r2SCAN+U gives FeO (ferrous oxide) (space group Immm) (remark: the magnetic order is undecided) a magnetic moment per atom of 0.00 μB per atom.
r2SCAN+rVV10 predicts that Fe7 Ge1 (space group Fm3̄m) has a formation energy per atom of 0.02 eV atom⁻¹.
DFT-r2SCAN predicts that Ca1 Ni3 Se4 (space group R3̄m) has a computed bandgap of 0.73 eV.
DFT-r2SCAN predicts that B4 Co3 Mn1 Ni4 (space group P3̄m1) has a shear modulus G of 81 GPa and an E-modulus of 216 GPa.
DFT-HSE06 predicts that Ba1 Ca1 O6 Tc2 (space group R3) has a computed bandgap of 2.71 eV.
derived from the RPA on the spins' coupling (on r2SCAN+U's orbitals) predicts that Bi1 K1 O6 Tc2 (space group Pmn2₁) has an energy gain of the best antiparallel spin arrangement over parallel alignment in the random phase approximation of 314 meV per magnetic atom.
DFT-r2SCAN gives the (001) surface of CuCr4VS8 (space group Pmma) a surface energy per unit area of 0.85 J/m2.
r2SCAN+U gives Cu11 O26 V6 (space group P1̄) a maximum atomic magnetic moment μ_max of 0.71 μB, a saturation magnetic polarisation Js of 0.00 T and a lowest energy among non-FM spin configurations, referenced to FM of -9 meV per magnetic atom.
DFT-r2SCAN gives Ba1 Pt5 Sr3 (space group Pbcm) a formation energy per atom of -0.92 eV atom⁻¹.
r2SCAN+rVV10 predicts that Cu2 Hg2 Se5 Si1 (space group Cc) has a density ρ of 6.73 g/cc, an energy above the convex hull of competing phases of 41 meV per atom and an E_coh of 3.09 eV atom⁻¹.
DFT-r2SCAN predicts that Li2NiSc2S5 (space group R-3m) has a shear modulus G of 22 GPa and an E-modulus of 56 GPa.
DFT-r2SCAN gives Cr2 In1 Sn1 Ti4(1 0 0) (space group P4̄m2) a surface energy per unit area of 1.66 J/m2.
DFT-r2SCAN gives Al3 Ge2 Sr1 (space group P2/m) a formation energy per atom of -0.36 eV atom⁻¹.
r2SCAN+rVV10 predicts that As1 Rh1 Ti1 (space group Pnma) has a formation energy per atom of -0.98 eV atom⁻¹.
DFT-r2SCAN gives Sr3IrO5 (space group Pnnm) a maximum atomic magnetic moment μ_max of 0.30 μB, a saturation magnetic polarisation Js of 0.00 T and a lowest energy among non-FM spin configurations, referenced to FM of -15.8 meV per magnetic atom.
DFT-r2SCAN predicts that Al1 O4 Ru1 (space group P2₁/c) (remark: not an altermagnet) has a current spin polarization along the optimal direction of 0.00 %, a maximal altermagnetic spin-splitting energy of 0.00 eV and an average altermagnetic spin splitting of 0.000 eV.